According to r2SCAN+rVV10, the reaction C2H5O* → C2H4O + H* at a full inhibitor layer of ethanol (bound by EtOH → C2H5O* + ½ H2; 6.7 per nm²) on clean W(110) surface (1.48 nm² cell) has a q_Bader of the reacting C atom at the transition state of 0.38 e, a q_Bader of the reacting O atom at the transition state of -1.20 e and a q_Bader of the reacting H atom at the transition state of -0.24 e.
According to r2SCAN+rVV10, the reaction Mo(NtBu)2(NMe2)2 → C12H29MoN4* + H* (by C-H scission; Mo(NtBu)2(NMe2)2 = bis(tert-butylimido)bis(dimethylamido)molybdenum) on bare Ru(0001) (1.57 nm² cell) has a q_Bader of the reacting C atom at the transition state of -0.17 e and a q_Bader of the reacting H atom at the transition state of -0.04 e.
At the r2SCAN+rVV10 level, the reaction N-SiH(NMe2)2* + H → N-SiH(NMe2)(NMeCH2)* + H2 (hydrogen abstraction by a radical; following N-H* + SiH(NMe2)3 → N-SiH(NMe2)2* + HNMe2; the grafted Si is bonded to one NH of the surface) on β-Si3N4(0001) bearing 6.0 NH2 groups and 6.0 NH groups per nm² (1.50 nm² cell) shows a Bader charge of reacting C (TS) of 0.38 e.
At the r2SCAN+rVV10 level, the reaction [C2H2O2]H* + RuO4 → [C2H2O2]ORuO2(OH)* at a full inhibitor layer of acetic acid (bound by AcOH + OH* → C2H3O2* + H2O; 0.7 per nm²) on methylated a-SiO2 (SiOCH model) with 2.8 Si-CH3 and 1.4 OH per nm² (1.45 nm² cell) (remark: one patch of a glass that a learned potential made; the slab may have a lower form) shows a q_Bader of the reacting C atom at the transition state of -0.09 e and a q_Bader of the reacting H atom at the transition state of 0.47 e.
At the r2SCAN+rVV10 level, the reaction Ru(EtCp)2 → C14H17Ru* + H* (by C-H scission; Ru(EtCp)2 = bis(ethylcyclopentadienyl)ruthenium) at a full inhibitor layer of 3-hexyne (bound by hexyne → C6H9* + ½ H2; 3.3 per nm²) on bare Mo(110) (1.54 nm² cell) (remark: an unconfirmed saddle; the inhibitors move aside, over an unknown barrier) shows a q_Bader of the reacting C atom at the transition state of -0.27 e and a q_Bader of the reacting H atom at the transition state of -0.21 e.
At the r2SCAN+rVV10 level, the reaction EtSH → SH* + C2H5* (EtSH = ethanethiol) on bare TiN(100) (1.16 nm² cell) shows a q_Bader of the reacting C atom at the transition state of -0.02 e and a q_Bader of the reacting S atom at the transition state of -0.39 e.
At the r2SCAN+rVV10 level, the reaction [CH2O3S]H* + RuO4 → [CH2O3S]ORuO2(OH)* at a full inhibitor layer of methanesulfonic acid (bound by MeSO3H → CH3SO3* + ½ H2; 5.4 per nm²) on clean Cu(111) surface (1.48 nm² cell) (remark: an unconfirmed saddle; the reference layer relaxed to a lower form) shows a q_Bader of the reacting C atom at the transition state of -0.28 e and a q_Bader of the reacting H atom at the transition state of 0.50 e.